Calculated properties

Task: estimate the MACE-MPA-0 (machine-learned potential) result for Bi2 Fe1 Mn1 O6 (No. 146) ((0001)-plane biaxial strain: +1%).
Answer: energy relative to the unstrained cell 1.107 meV/atom and mean in-plane stress, positive in tension 1.862 GPa

Q: What does MEAM (force field) give for Fe5Ni (R-3m) (-1.6% biaxial strain in the (11-20) plane)?
A: The energy relative to the unstrained cell is 3.522 meV/atom and the mean in-plane stress, positive in tension is -2.752 GPa.

Q: What does PET-MAD-S 1.6 (machine-learned potential) give for HfZrO4 (P-4m2) (-0.8% biaxial strain in the (001) plane)?
A: The energy relative to the unstrained cell is 2.660 meV/atom and the mean in-plane stress, positive in tension is -4.807 GPa.

Task: estimate the PET-MAD-S 1.6 (machine-learned potential) result for Mo1 N4 Nb2 Ti1 (No. 156) ((11-20)-plane biaxial strain: -0.5%).
Answer: energy relative to the unstrained cell 0.877 meV/atom and mean in-plane stress, positive in tension -2.773 GPa